compound, symmetry, theory, result, experimental value
Rb₃TlAt₄, "I4/mmm, #139", r2SCAN+rVV10, number of 4p electrons per rubidium atom in filled states 6.0; centre of gravity of the occupied Rb 4p states with respect to the top of the valence band -10.24 eV; number of 6s electrons per thallium atom in filled states 2.0; centre of gravity of the occupied Tl 6s states with respect to the top of the valence band -4.22 eV; number of 6p electrons per thallium atom in filled states 1.0; centre of gravity of the occupied Tl 6p states with respect to the top of the valence band -2.14 eV, -
Y₄RhAg₃, "P4/mmm, #123", r2SCAN, bare conduction-electron plasma energy Ep 4.95 eV; lowest unscreened intraband plasma energy over electric-field directions 4.82 eV; energy of the lowest plasmon mode 11.60 eV; LSPR quality factor −ε′/ε″ (λ = 633 nm) 0.49; percentage of solar radiation absorbed by an opaque slab 39 %; VLT (10 nm film) 51 %, -
Ca₂AgAl₇, "P4̄m2, #115", r2SCAN, Al–Al nearest-neighbor distance 2.56 Å; distance between the nearest silver and aluminum atoms 2.63 Å; distance between the nearest calcium and aluminum atoms 3.27 Å, -
Nb₂O₂(SO₄)₃, "Pna2₁, #33", r2SCAN, energy offset between the first and second valence bands 0.00 eV, -
Rb₃Cu₂PdF₉, "C2, #5", r2SCAN+U, volume per atom 14.6 Å3/atom, -
Am2Zr7O16, R-3, r2SCAN, americium site moment 6.14 μ_B, -
Sc₂Pt₃Al, "R3̄m, #166", r2SCAN, optical absorption per unit volume of a small spherical particle in water between 400 and 700 nm 15 μm²/μm³; optical absorption per unit volume of a small spherical particle in water between 700 and 1350 nm 4.6 μm²/μm³, -
MnInCrS₄, "Imma, #74", r2SCAN, distance between the nearest manganese and sulfur atoms 2.40 Å; distance between the nearest chromium and sulfur atoms 2.42 Å; distance between the nearest indium and sulfur atoms 2.59 Å, -
ZrTa₆Sn₆, "P6/mmm, #191", r2SCAN, "L* (CIELAB colour) 77; CIELAB a* (+ red, − green) 1; b* coordinate in CIELAB colour space 3; chroma in the CIE L*a*b* colour space 3", -
Mg3Pd2Zn2Ga4, P-3m1, r2SCAN, bare conduction-electron plasma energy Ep 6.55 eV; lowest unscreened intraband plasma energy over electric-field directions 6.30 eV; energy of the lowest plasmon mode 13.51 eV; LSPR quality factor −ε′/ε″ (λ = 633 nm) 0.77; percentage of solar radiation absorbed by an opaque slab 26 %; VLT (10 nm film) 24 %, -
BaCa₂MoN₄, "Pbca, #61", r2SCAN, effective electron mass in the a direction 0.97 mₑ; effective mass of electrons along the crystallographic c axis 1.9 mₑ; effective mass of electrons along the crystallographic b axis 8.2 mₑ, -
Sr₂HfIrO₆, "C2/m, #12", HSE06, calculated band gap 0.23 eV, -
Ca₇VN₆, "Pbcn, #60", r2SCAN, distance between the nearest vanadium and nitrogen atoms 1.82 Å; distance between the nearest calcium and nitrogen atoms 2.35 Å, -
RaSrCrAmO₆, "C2/c, #15", r2SCAN+U, distance between the nearest chromium and oxygen atoms 2.00 Å; distance between the nearest americium and oxygen atoms 2.11 Å; distance between the nearest strontium and oxygen atoms 2.78 Å; distance between the nearest radium and oxygen atoms 2.87 Å, -
C₁₃H₁₀N₂O₃, "P1̄, #2", r2SCAN+rVV10, effective electron mass at 14° to the a direction 3.8 mₑ; effective mass mn* for electrons 6° away from [111] 6.6 mₑ; effective mass mn* for electrons 20° away from [011̄] 14 mₑ, -
Mn₂As, "Pnma, #62", r2SCAN, density of states at the Fermi level 0.31 per eV per atom, -
BaSc₂Sn₂O, "P4/mmm, #123", r2SCAN, ε1 at 633 nm 5.6; ε″(633 nm) 12, -
NaAu(IO3)4, P21/c, r2SCAN shifted to the HSE06 gap, direct-transition absorption onset at α = 1 × 10⁴ cm⁻¹ 3.67 eV; calculated blueshift of the absorption onset from the bandgap 0.08 eV; direct-transition absorption onset at α = 10 × 10⁴ cm⁻¹ 4.04 eV; absorption coefficient at 589 nm from direct transitions 0.00 per μm; ideal solar conversion efficiency of a 0.5 micron thick PV cell without phonon-assisted absorption 0.6 %, -
NbS2Cl2, C2/m, r2SCAN + spin-orbit coupling, hole-band spin splitting 0.00 meV; valence-band spin-splitting coefficient α 0.00 eV Å; magnitude of the conduction-band spin splitting 0.00 meV; conduction band spin splitting parameter αc 0.00 eV Å, -
dolomite CaMg(CO3)2, R-3, r2SCAN + spin-orbit coupling, hole-band spin splitting 0.00 meV; valence-band spin-splitting coefficient α 0.00 eV Å; magnitude of the conduction-band spin splitting 0.00 meV; conduction band spin splitting parameter αc 0.00 eV Å, -
Sc₂TiAgN, "P4/mmm, #123", r2SCAN, elastic shear modulus 84.1 GPa; Young's modulus of elasticity 206 GPa; Poisson ratio (ν) 0.23; theoretical density 5.32 g/cc; bulk modulus under hydrostatic loading 125 GPa; universal anisotropy index A^U 0.04, -
Nd₃CuSnSe₇, "P6₃, #173", r2SCAN+rVV10, elastic shear modulus 25.2 GPa; Young's modulus of elasticity 65.7 GPa; Poisson ratio (ν) 0.30; theoretical density 6.40 g/cc; bulk modulus under hydrostatic loading 53.0 GPa; universal anisotropy index A^U 1.3, "density 6.4953 g/cm³ (hexagonal, calculated from lattice parameters)"
Cs₂CrPu₂S₆, "C2/m, #12", r2SCAN+rVV10, chromium site moment 2.85 μ_B; plutonium site moment 4.40 μ_B, -
GdCu₂ScO₂Se₂, "P4mm, #99", r2SCAN shifted to the HSE06 gap, calculated blueshift of the absorption onset from the bandgap 0.32 eV; direct-transition absorption onset at α = 10 × 10⁴ cm⁻¹ 2.89 eV; absorption coefficient at 589 nm from direct transitions 0.00 per μm; ideal solar conversion efficiency of a 0.5 micron thick PV cell without phonon-assisted absorption 11.8 %, -